First-principles data

1. tetragonal MgInAlS4 in No. 82, bands: hse06, direction: fastest, kelvin: 300, field: 100, length: 50: ensemble Monte Carlo (on r2SCAN's valleys corrected by HSE06) average electron velocity over the first 50 nm at 100 kV/cm 1.18 10⁷ cm/s, electron mobility parallel to the electric field (Monte Carlo) 220 cm²/(V s)
2. tetragonal LiBeP in No. 129: ensemble Monte Carlo (on r2SCAN's valleys corrected by HSE06) average electron velocity over the first 50 nm at 100 kV/cm 1.61 10⁷ cm/s, electron drift velocity under an applied field of 100 kV/cm 1.69 10⁷ cm/s
3. tetragonal LiZn2AlS4 in No. 82, bands: hse06, direction: fastest, kelvin: 300, field: 100, length: 50: ensemble Monte Carlo (on r2SCAN's valleys corrected by HSE06) average electron velocity over the first 50 nm at 100 kV/cm 1.46 10⁷ cm/s, electron mobility parallel to the electric field (Monte Carlo) 290 cm²/(V s)
4. tetragonal Ag2MgSnS4 in No. 82, bands: hse06, direction: fastest, kelvin: 300, field: 100, length: 50: ensemble Monte Carlo (on r2SCAN's valleys corrected by HSE06) average electron velocity over the first 50 nm at 100 kV/cm 2.06 10⁷ cm/s, electron mobility parallel to the electric field (Monte Carlo) 480 cm²/(V s)
5. rhombohedral InGaSe3 in No. 160, bands: hse06, direction: fastest, kelvin: 300, field: 100, length: 50: ensemble Monte Carlo (on r2SCAN's valleys corrected by HSE06) average electron velocity over the first 50 nm at 100 kV/cm 3.26 10⁷ cm/s, electron mobility parallel to the electric field (Monte Carlo) 920 cm²/(V s)
6. orthorhombic K3InP2 in No. 72, bands: hse06, direction: fastest, kelvin: 300, field: 100, length: 50: ensemble Monte Carlo (on r2SCAN's valleys corrected by HSE06) average electron velocity over the first 50 nm at 100 kV/cm 1.79 10⁷ cm/s, electron mobility parallel to the electric field (Monte Carlo) 230 cm²/(V s)
7. SiS2 in P42/nmc, bands: hse06, direction: fastest, kelvin: 300, field: 100, length: 50: ensemble Monte Carlo (on r2SCAN's valleys corrected by HSE06) average electron velocity over the first 50 nm at 100 kV/cm 1.32 10⁷ cm/s, electron mobility parallel to the electric field (Monte Carlo) 280 cm²/(V s)
8. trigonal TlIn5P6 in No. 157, bands: hse06, direction: fastest, kelvin: 300, field: 100, length: 50: ensemble Monte Carlo (on r2SCAN's valleys corrected by HSE06) average electron velocity over the first 50 nm at 100 kV/cm 5.13 10⁷ cm/s, electron mobility parallel to the electric field (Monte Carlo) 5600 cm²/(V s)
9. hexagonal BaZnOS in No. 186, bands: hse06, direction: fastest, kelvin: 300, field: 100, length: 50, deformation: 0.77: ensemble Monte Carlo (on r2SCAN's valleys corrected by HSE06, with an input set by hand) (remark: with an input chosen by hand) average electron velocity over the first 50 nm at 100 kV/cm 1.05 10⁷ cm/s, electron mobility parallel to the electric field (Monte Carlo) 160 cm²/(V s)
10. rhombohedral LiIn2Al3S8 in No. 160, bands: hse06, direction: fastest, kelvin: 300, field: 100, length: 50: ensemble Monte Carlo (on r2SCAN's valleys corrected by HSE06) average electron velocity over the first 50 nm at 100 kV/cm 2.01 10⁷ cm/s, electron mobility parallel to the electric field (Monte Carlo) 550 cm²/(V s)
11. monoclinic ordered Mg0.5Cd0.25Zn0.25Te in No. 8, bands: hse06, direction: fastest, kelvin: 300, field: 100, length: 50: ensemble Monte Carlo (on r2SCAN's valleys corrected by HSE06) average electron velocity over the first 50 nm at 100 kV/cm 3.26 10⁷ cm/s, electron mobility parallel to the electric field (Monte Carlo) 840 cm²/(V s)
12. Li2MgSe2 in R3m, bands: hse06, direction: fastest, kelvin: 300, field: 100, length: 50: ensemble Monte Carlo (on r2SCAN's valleys corrected by HSE06) average electron velocity over the first 50 nm at 100 kV/cm 1.15 10⁷ cm/s, electron mobility parallel to the electric field (Monte Carlo) 170 cm²/(V s)